Computed values

| compound | system | method | remark | log10 of the equilibrium fractional coverage of the molecular (non-dissociated) precursor state at 250 °C, ignoring its reactions |
|---|---|---|---|---|
| model SiOCH: methylated a-SiO2, 2.8 Si-CH3 nm⁻², 1.4 OH nm⁻² | C6H6 adsorbed, 1.45 nm² surface unit cell, gas-phase pressure of 10 Pa | transition-state theory on optB88-vdW//r²SCAN+rVV10 | not checked against measurements; one patch of a glass that a learned potential made; the slab may have a lower form | -4.5 |
| W(110) (clean surface) | HfCl4 adsorbed on a full inhibitor layer of diethyl sulfide (bound by Et2S → C2H5S* + C2H5*; 2.7 per nm²), 1.48 nm² surface unit cell, gas-phase pressure of 10 Pa | transition-state theory on optB88-vdW//r²SCAN+rVV10 | not checked against measurements; with estimated vibrations | -7.4 |
| amorphous Si3N4 with 4.3×10¹⁴ cm⁻² NH2 and 4.3×10¹⁴ cm⁻² NH | phenol adsorbed, 1.16 nm² surface unit cell, gas-phase pressure of 10 Pa | transition-state theory on HSE06-D3(BJ)//r²SCAN+rVV10 | not checked against measurements; one patch of a glass that a learned potential made; the slab has a lower form | -2.9 |